Computed values

tetragonal BaSr4Ca in No. 123 was studied in vdW-DF3-opt2, where its electronic DOS in a window of about ±0.2 eV centered on the Fermi energy equals 1.314 states/eV per atom.
The (010) surface of YB2C in Pbam (10.2 Å film) was studied in DFT (PBEsol), where its electronic DOS in a window of about ±0.2 eV centered on the Fermi energy equals 0.274 states/eV per atom.
Within DFT (PBEsol), the (100) surface plane of orthorhombic Pt4Pd3 in No. 71 (4.1 Å thick film) is found to have an electronic DOS in a window of about ±0.2 eV centered on the Fermi energy of 2.640 states/eV per atom.
Within SOGGA, Ti6Sn2O in P-3m1 is found to have an electronic DOS in a window of about ±0.2 eV centered on the Fermi energy of 0.989 states/eV per atom.
Within OFR2, the (010) surface plane of monoclinic Rh2CuAl8 in No. 12 (20.4 Å thick film) is found to have an electronic DOS in a window of about ±0.2 eV centered on the Fermi energy of 0.343 states/eV per atom.
Within rev-vdW-DF2, a two-dimensional crystal of tetragonal Ni5AsTe2 in No. 139 (1 layer thick) is found to have an electronic DOS in a window of about ±0.2 eV centered on the Fermi energy of 0.744 states/eV per atom.
Within r2SCAN+D3(BJ)-ATM, the (010) surface plane of orthorhombic La3PdGe3 in No. 44 (10.8 Å thick film) is found to have an electronic DOS in a window of about ±0.2 eV centered on the Fermi energy of 0.893 states/eV per atom.
Within hybrid DFT (HSE06), rhombohedral Ge3Si6C in No. 160 is found to have an electronic DOS in a window of about ±0.2 eV centered on the Fermi energy of 0.031 states/eV per atom.
The (100) surface of orthorhombic LaTiO3 in Pnma (5.6 Å film) was studied in r2SCAN+D3(BJ)-ATM, where its electronic DOS in a window of about ±0.2 eV centered on the Fermi energy equals 0.490 states/eV per atom.
tetragonal WPd4 in No. 87 was studied in MS1, where its electronic DOS in a window of about ±0.2 eV centered on the Fermi energy equals 0.720 states/eV per atom.
The (11-20) surface plane of hexagonal RhAl3 in No. 194 (6.4 Å thick film) was studied in DFT (PBEsol), where its electronic DOS in a window of about ±0.2 eV centered on the Fermi energy equals 0.340 states/eV per atom.
Within DFT (PBEsol), the (110) surface plane of cubic InSnBi in No. 216 (12.9 Å thick film) is found to have an electronic DOS in a window of about ±0.2 eV centered on the Fermi energy of 0.442 states/eV per atom.
Within DFT (r2SCAN), Mg3Ir2CuIn3 in P-62m (remark: doubtful) is found to have an electronic DOS in a window of about ±0.2 eV centered on the Fermi energy of 0.416 states/eV per atom.
tetragonal Zr2MnCu in No. 123 was studied in BLYP, where its electronic DOS in a window of about ±0.2 eV centered on the Fermi energy equals 0.924 states/eV per atom and its average Fermi velocity equals 3.469 10⁵ m/s.
Within r2SCAN+SOC, the (100) surface of La3Pd2Si2N3 in I4/mmm (7.7 Å film) is found to have an electronic DOS in a window of about ±0.2 eV centered on the Fermi energy of 0.478 states/eV per atom.
Within DFT (PBEsol), the (110) surface plane of orthorhombic MoCoGe4 in No. 26 (9.5 Å thick film) is found to have an electronic DOS in a window of about ±0.2 eV centered on the Fermi energy of 0.513 states/eV per atom.
The (111) surface plane of cubic IrRh3 in No. 221 (4.4 Å thick film) was studied in hybrid DFT (HSE06), where its electronic DOS in a window of about ±0.2 eV centered on the Fermi energy equals 1.032 states/eV per atom.
Within HSEsol, the (100) surface plane of tetragonal Y5PtS4 in No. 139 (7.8 Å thick film) is found to have an electronic DOS in a window of about ±0.2 eV centered on the Fermi energy of 0.422 states/eV per atom.
tetragonal SrLaNiO4 in No. 107 was studied in DFT (PBEsol), where its electronic DOS in a window of about ±0.2 eV centered on the Fermi energy equals 0.164 states/eV per atom, its spin polarization P close to the Fermi level equals 1.40 % and its largest atomic spin magnetic moment equals 0.185 Bohr magnetons.
orthorhombic TaPd3 in No. 59 was studied in DFT-LDA, where its electronic DOS in a window of about ±0.2 eV centered on the Fermi energy equals 0.531 states/eV per atom.
Within mTASK, SrPd5Bi2 in Immm is found to have an electronic DOS in a window of about ±0.2 eV centered on the Fermi energy of 0.418 states/eV per atom.
tetragonal LaPdGeP in No. 129 was studied in rev-vdW-DF2, where its electronic DOS in a window of about ±0.2 eV centered on the Fermi energy equals 0.508 states/eV per atom.
The (10-10) surface plane of trigonal CuPd6AuSn4 in No. 164 (11.7 Å thick film) was studied in HSEsol, where its electronic DOS in a window of about ±0.2 eV centered on the Fermi energy equals 0.319 states/eV per atom.
The (100) surface plane of triclinic Pd4Au7 in No. 2 (9.6 Å thick film) was studied in OFR2, where its electronic DOS in a window of about ±0.2 eV centered on the Fermi energy equals 0.474 states/eV per atom.